{"compound": "fragmentation of adsorbed SiCl3CH3 into CH3 and SiCl3 adspecies on Si-terminated TiSi2(111), Strukturbericht C54", "method": "harmonic transition-state theory on RPBE//rev-vdW-DF2", "log10(k_rev/s⁻¹) at 300 °C, per site at unit coverages": -4.3, "log10 of the reaction probability per incident gas molecule at 300 °C": -25.6}
{"compound": "Si vacancy near the interface of SiO2 on 4H-SiC(11-20)", "system": "interface 2, 3.8 Å deep in SiC (4H polytype), site with C coordination number 4", "method": "HISS", "remark": "one site in one model; the defect moves or rebonds away from this site; the same calculation in HSE06 missed its lab check", "effective U for charge state +1 [eV]": 0.93, "effective U for charge state 0 [eV]": -0.35, "effective U for charge state -1 [eV]": 0.73}